Crystal, Case, Functional, Zero-point energy E_ZP [eV]
gaseous La(NEtMe)2(OH)⁺, "doublet, cation of: bis(ethylmethylamido)(hydroxo)lanthanum", ωB97X-D3(BJ), 6.302